crystal	case	theory	result
diamond cubic silicon	C(i) defect, charge -1, spin 1/2, about Cs symmetry, nucleus: Si with 4 Si at 2.33 to 2.36 Å, 5.49 Å from the atom with the most spin, mean of 2 alike	HSE06	net spin on the atom (in its Voronoi cell) 0.009 electrons; net s spin on the atom (in its PAW sphere) 0.002 electrons; net p spin on the atom (in its PAW sphere) 0.003 electrons
4H-silicon carbide	Ti(i) defect, 4H polytype, charge +2, spin 1, about C3v symmetry, nucleus: Si with 4 C at 1.78 to 2.05 Å and 1 Ti at 2.22 Å, 2.22 Å from the atom with the most spin, mean of 3 alike	HSE06	net spin on the atom (in its Voronoi cell) 0.052 electrons; net p spin on the atom (in its PAW sphere) 0.006 electrons; net d spin on the atom (in its PAW sphere) 0.022 electrons